First-principles data

At the HSE06 hybrid DFT level, the Sn_Ga-V_Ga complex in wurtzite GaN (P6_3mc) (charge -1, spin 1/2, about C1 symmetry, nucleus: Ga with 4 N at 1.92 to 1.96 Å, 1.92 Å from the atom with the most spin, the lower in isotropic coupling's size of 2 such) (remark: the isotropic part lacks core polarization) shows a principal value of A(⁶⁹Ga) closest to zero of -101 MHz, a ⁶⁹Ga A-tensor eigenvalue of intermediate magnitude of -104 MHz and a gallium-69 hyperfine parameter along the principal axis of strongest coupling of -104 MHz.